Compound & Space group & Method & Bulk modulus [GPa] \\
\hline
AlC$_2$V$_3$ & P6$_3$/mmc & PBEsol & 212 \\